DFT results

V2Ir3Sn (#123) by vdW-DF2 → calculated band gap 0.0 eV
K2HgSnSe4 (#121), -1.5% (001) biaxial strain by r2SCAN+rVV10 → calculated band gap 1.8 eV [observed: unstrained K2HgSnSe4 (tetragonal): band gap = 2.01 eV]
YScInN3 (#156), -3% (0001) biaxial strain by HSE06 → calculated band gap 1.9 eV
KTaAs2 (#122) by LAK → calculated band gap 1.0 eV